At the r2SCAN+rVV10 level, SnAg2SbS4 (space group Pmn2_1) shows an E_f of -0.23 eV atom⁻¹.
At the DFT-r2SCAN level, Sn3Ca9O2 (space group P-3m1) shows an E_f of -1.44 eV atom⁻¹.
According to r2SCAN+rVV10, C5H9NO6P2S (space group P-1) has an E_f of -0.83 eV atom⁻¹.
At the r2SCAN+rVV10 level, PdSiSeS2 (space group C2/m) shows an E_f of -0.57 eV atom⁻¹.
At the r2SCAN+rVV10 level, PdCrN4H12O4 (space group I4_1/amd) shows an E_f of -0.76 eV atom⁻¹.
According to DFT-r2SCAN, V5Ta5Ge6 (space group Amm2) has an E_f of -0.43 eV atom⁻¹.
At the r2SCAN+rVV10 level, C16H20CuN14 (space group P-1) shows an E_f of 0.01 eV atom⁻¹.
At the DFT-r2SCAN level, PdAgTlF6 (space group P4_2nm) shows an E_f of -1.57 eV atom⁻¹.
According to DFT-r2SCAN, Y2Ir2Al3 (space group C2/m) has an E_f of -0.95 eV atom⁻¹.
According to DFT-r2SCAN, Au2BaP4 (space group Fddd) has an E_f of -0.58 eV atom⁻¹.
According to DFT-r2SCAN, Ir4InSb12 (space group Im-3) has an E_f of -0.34 eV atom⁻¹.
At the r2SCAN+rVV10 level, ordered BaTe0.5Se0.5 (space group Pmmn) shows an E_f of -2.24 eV atom⁻¹.
At the DFT-r2SCAN level, Pt2PdSi (space group Cmcm) shows an E_f of -0.58 eV atom⁻¹.
According to r2SCAN+U, Co2LiF6 (space group P4_2nm) has an E_f of -2.47 eV atom⁻¹.
At the r2SCAN+U level, CoBiSbO6 (space group P4_2nm) shows an E_f of -1.36 eV atom⁻¹.
At the r2SCAN+rVV10 level, Na2ThPuTe4 (space group P2/m) shows an E_f of -1.36 eV atom⁻¹.
According to DFT-r2SCAN, EuAl4 (space group I4/mmm) has an E_f of -0.32 eV atom⁻¹.
According to DFT-r2SCAN, Nb6Ta5Sb (space group Immm) has an E_f of -0.05 eV atom⁻¹.
According to DFT-r2SCAN, PdCdTeO6 (space group P-31c) has an E_f of -1.00 eV atom⁻¹.
At the r2SCAN+U+rVV10 level, ordered Cs0.5Na0.5VCl4 (space group R-3) shows an E_f of -1.69 eV atom⁻¹.
At the DFT-r2SCAN level, TaLi2N2F (space group Pmmn) shows an E_f of -1.88 eV atom⁻¹.
At the DFT-r2SCAN level, In3AuSr3Ge2 (space group P-62m) shows an E_f of -0.66 eV atom⁻¹.
At the DFT-r2SCAN level, Cd2PdMg6 (space group P-62m) shows an E_f of -0.25 eV atom⁻¹.
According to DFT-r2SCAN, PrSrIO6 (space group P-31c) has an E_f of -1.98 eV atom⁻¹.
According to r2SCAN+U, PuYK2O6 (space group Fm-3m) has an E_f of -2.72 eV atom⁻¹.
At the DFT-r2SCAN level, Ta5Ru6Ge (space group Immm) shows an E_f of -0.41 eV atom⁻¹.
At the r2SCAN+U level, FeGeIrO6 (space group P-31c) shows an E_f of -1.39 eV atom⁻¹.
According to r2SCAN+rVV10, ordered Cs1.5K0.5TeO3 (space group P-3m1) has an E_f of -1.68 eV atom⁻¹.
According to DFT-r2SCAN, RuTaP (space group P-62m) has an E_f of -0.75 eV atom⁻¹.
According to DFT-r2SCAN, PuBiCs2O6 (space group Fm-3m) has an E_f of -2.02 eV atom⁻¹.
According to DFT-r2SCAN, Au2AgSr2 (space group Immm) has an E_f of -0.64 eV atom⁻¹.
According to DFT-r2SCAN, CsSi2P3 (space group C2/c) has an E_f of -0.45 eV atom⁻¹.